Calculated properties

| compound | case | functional | remark | log10 uptake-rate ratio, W(110) over SiO₂, at 150 °C (lower bound) | log10 uptake-rate ratio, W(110) over SiO₂, at 250 °C (lower bound) | upper limit of the log10 uptake-rate ratio W(110)/SiO₂ at 150 °C | upper limit of the log10 uptake-rate ratio W(110)/SiO₂ at 250 °C |
|---|---|---|---|---|---|---|---|
| bare W(110) versus amorphous SiO2 with 4.1 OH per nm² | initial uptake of bis(cyclopentadienyl)dimethylhafnium after the inhibitor bis(dimethylamino)dimethylsilane (100 Pa; a full layer wherever it stays), precursor at 10 Pa | transition-state theory on rev-vdW-DF2//r2SCAN+rVV10 (no better than guessing on published processes) | this method missed its lab check on sticking probabilities; first steps on ideal surfaces, not a film's selectivity; one patch of a glass that a learned potential made; the limits are for a further step that takes 1 s or no time; the slab has a lower form; this approach missed its lab check on selectivity; uptake on SiO2 is rough; uptake on W(110) is rough | -12.4 | -12.7 | -6.6 | -5.6 |